Crystal & Space group & System & Theory & Remark & Result \\
\hline
Rh + Hf system (two neutral atoms in free space) & - & lowest state found, head-on (180° c.m. scattering), c.m. energies & scalar-relativistic CCSD(T) & not checked against measurements; lacks spin-orbit coupling, which matters here; less sure, as one determinant describes the pair poorly & distance of closest approach r0 at E = 100 eV 1.146 Å \\
gas-phase reaction BH2(vinyl) → BH3 + C2H2 & - & - & transition-state theory on ωB97M-V & not checked against measurements; the saddle lies below the separated products & common logarithm of the unimolecular rate coefficient in the high-pressure limit (s⁻¹), 200 °C -6.2; common logarithm of the unimolecular rate coefficient in the high-pressure limit (s⁻¹), 300 °C -2.6; common logarithm of the unimolecular rate coefficient in the high-pressure limit (s⁻¹), 400 °C -0.3 \\
ZnInGaO4 (indium gallium zinc oxide) & R3m & point defect Si_{In}, ordered structure, charge state +1, phonon-carrier scattering neglected, defect concentration 1×10²⁰ cm⁻³, directionally averaged & HSE06 (partly with r2SCAN force constants) + T-matrix and Boltzmann transport & the same calculation in r2SCAN missed its lab check on dopants that give free carriers; the real, disordered material conducts heat much less well & LTC at 300 K with the defect modelled solely by its mass difference ΔM 23.7 W/m·K \\
α-cristobalite SiO2(101) slab bearing 4.9 single silanols (≡Si-OH) per square nanometer of surface & - & band of the antisymmetric C-H stretch of CH3 bonded to N (the 3rd highest in wavenumber of 3 such; one mode per cell) at the reacting site after the step O-H* + Hf(NEtMe)4 → O-Hf(NEtMe)3* + HNEtMe, lateral cell size 1.6 nm² & rev-vdW-DF2 & the product may have lower forms & mean internuclear distance r of the bonds taking part in the stretch 1.111 Å \\
5-layer stack of BN in Ab Bc Ab Bc Cb stacking & - & site order: bottom to top, uppercase = anion & r2SCAN+rVV10 & not checked against measurements & average electrostatic potential at the atoms of layer 2 relative to those of layer 1 (layers numbered from the bottom) 139.0 mV; number of electrons transferred per unit area from layer 1 to layer 2 above it -3.29 ×10¹² cm⁻²; average electrostatic potential at the atoms of layer 3 relative to those of layer 2 (layers numbered from the bottom) -114.6 mV; number of electrons transferred per unit area from layer 2 to layer 3 above it 3.27 ×10¹² cm⁻²; average electrostatic potential at the atoms of layer 4 relative to those of layer 3 (layers numbered from the bottom) 117.8 mV; number of electrons transferred per unit area from layer 3 to layer 4 above it -3.27 ×10¹² cm⁻² \\
gaseous SiF2(NiPr2) & - & name: (diisopropylamido)difluorosilicon & B2GP-PLYP-D3(BJ)//ωB97X-D3(BJ) & not checked against measurements & vertical ionization energy 7.78 eV; adiabatic ionization energy 6.77 eV; EA_v 0.71 eV; adiabatic electron affinity 1.64 eV; first VDE of the corresponding monoanion 2.50 eV \\
neutral complex [WO(HO2)(H2O2)(O2)(OH)] in water & - & roughly pentagonal bipyramidal, singlet, ligand bound by 3 O and 2 OH, protonated at O and coordinated O ×2; ligand, in any protonation state: peroxide & ωB97M-V/SMD//B3LYP-D4 with no outer waters & - & lowest Wiberg bond order from W to the ligand's O 0.62; highest Wiberg bond order from W to the ligand's O 0.75; lowest Wiberg bond order from W to the ligand's OH 0.12; highest Wiberg bond order from W to the ligand's OH 0.33; W–oxo Wiberg bond index 1.82; Wiberg bond index (WBI) between W and the hydroxo ligand 0.80 \\
β-Si3N4(0001) with 6.0 NH2 and 6.0 NH per nm², after replacing 0.7 NH2 per nm² by Br & - & 1.50 nm² cell & r2SCAN+rVV10 & from a provisional projection & mean ICOHP in the starting surface of the silicon–nitrogen back bonds that remain intact, surface Si subsequently bonded to 1 added Br -8.21 eV; average Si-N back-bond ICOHP after surface modification (unbroken bonds, surface Si with 1 added Br) -8.33 eV \\
bare (110)-oriented molybdenum surface & - & surface Mo atom (bonded to 10 Mo, and to Cl of the adsorbate; level with the adsorbate-free surface's top heavy atom; one of 4 alike) beside intact adsorbed HfCp2Cl2, surface coverage 0.89 nm⁻² & PBEsol ΔSCF on r2SCAN+rVV10 geometries & its lab check passed, but had no case like this; at best metastable, as a reacted form is lower & molybdenum 3d5/2 electron binding energy below the Fermi level after calibration against a single experimental peak 227.68 eV; Mo 3d5/2 binding energy shift relative to the substrate peak -0.21 eV \\
dimerized Si0.5Ge0.5(100)-(2×1) with all dimer atoms singly capped by fluorine & - & etch step (*Ge)(*GeF)(*Si)SiF + HF(g) → (*GeF)(*Si)SiF2 + *GeH (HF breaking the Si-Ge back bond), Si site with initial bond lengths Si–F 1.59 Å, Si–Si 2.35 Å, Si–Ge 2.39 and 2.47 Å, cleavage of the 2.39 Å bond, 1.22 nm² surface cell & r2SCAN+rVV10 & its k-points omit Γ, so the gap may be too wide; one random arrangement of the alloy & slab HOMO energy vs. vacuum before the reaction step -7.05 eV; slab LUMO energy vs. vacuum before the reaction step -5.64 eV \\
F-segregated Mo(110)/Ru(0001) coincidence interface & - & A = 1.05 nm² per solute, coincidence lattice of 15:16 surface meshes, azimuthal rotation 24.7°, Ru strained by 3% and 0.9% & PBEsol & not checked against measurements; an idealized interface, with no sites tried inside the Ru & energy change on moving the solute from a substitutional site in bulk Mo to the most stable segregation site -1.33 eV \\
amorphous phase of In-Ga-Zn-O with 10:1:1 cation stoichiometry & - & O atom (bonded to 2 In and 1 Ga; 3.80 Å from the defect) at an O vacancy holding two H (charge +2; as one H on metal and a hydroxyl; the missing O was bonded to 4 In; nearest metals In at 2.1 Å, In at 2.2 Å, In at 2.3 Å, In at 2.3 Å and In at 3.4 Å) & r²SCAN & such values missed their lab check; a learned potential made the glass; the sign means little, as η is near 1 & ¹⁷O C_Q 3.90 MHz; ηQ 0.98 \\
fcc Rh(001)/Cl (6.9 atoms/nm²)/fcc Rh(001) interface & - & stack given from the bottom upwards, close-packed rows aligned & r²SCAN & an idealized interface & mean net atomic charge of interlayer Cl (Bader analysis) -0.43 e; minimum Cl-Rh internuclear distance 2.34 Å \\
rutile-based superlattice of TiO2 and SiO2 layered parallel to the (110) plane & - & 2 and 2 cation planes in turn, stress-free, space group Pma2, the ideal rutile cell's axes a ≤ b & PBEsol & not checked against measurements; functionals disagree on whether it's polar; the cell is polar, so this may be a frozen ferroelectric's response; undoped rutile TiO2 comes out much too soft & P_ion (formal charges) 4.4 μC/cm2 \\
corundum (aluminum oxide) & - & vacancy-assisted diffusion of substitutional C on O sites, path: the lowest for long-range travel, charge -2 & PBEsol & a rival form or path lies close; not checked against measurements & lowest principal value of the elastic dipole difference, saddle point minus orientation-averaged ground state (positive = expansive) -0.4 eV; intermediate principal component of the activation elastic dipole, saddle point minus orientation-averaged ground state (positive if it expands the crystal) 7.1 eV; maximum eigenvalue of the elastic dipole difference P_saddle − ⟨Pgs⟩, with ⟨ ⟩ the average over orientations (positive = expansive) 9.1 eV \\
Mn + Os system (two neutral atoms in free space) & - & lowest-lying electronic state obtained & scalar-relativistic r2SCAN & - & energy of the next electron configuration found above the lowest at 0.8 Å separation 0.14 eV; energy of the next electron configuration found above the lowest at 0.9 Å separation 0.47 eV; energy of the next electron configuration found above the lowest at 1 Å separation 0.08 eV; energy of the next electron configuration found above the lowest at 1.1 Å separation 0.02 eV; energy of the next electron configuration found above the lowest at 1.2 Å separation 0.31 eV; energy of the next electron configuration found above the lowest at 1.3 Å separation 0.58 eV \\